## Co4NiPtGa6 (space group I4/mmm)
r²SCAN+SOC results
density of electronic states g(E) within roughly 0.4 eV on either side of the Fermi level: 0.380 states/eV per atom